Computed values

## Cd3BeTe4 (I-42m)
r2SCAN+rVV10 results
G: 18 GPa
Young's modulus E: 48 GPa

## Sc4AsS4 (I4/m)
DFT-r2SCAN results
G: 53 GPa
Young's modulus E: 131 GPa

## Ti8N7 (Fm-3m)
DFT-r2SCAN results
G: 153 GPa
Young's modulus E: 385 GPa

## YAl (Cmcm)
DFT-r2SCAN results
G: 37 GPa
Young's modulus E: 93 GPa

## MgMoO4·H2O (P-1)
DFT-r2SCAN results
G: 32 GPa
Young's modulus E: 79 GPa

## Ba12PtAu6 (R-3)
DFT-r2SCAN results
G: 7 GPa
Young's modulus E: 20 GPa

## rutile SnO2 (P42/mnm)
DFT-r2SCAN results
G: 99 GPa
Young's modulus E: 255 GPa
observed: shear modulus = 101.7 GPa, Young's modulus = 263 GPa (298 K)

## Y5Ge2O12 (C2/m)
DFT-r2SCAN results
G: 75 GPa
Young's modulus E: 196 GPa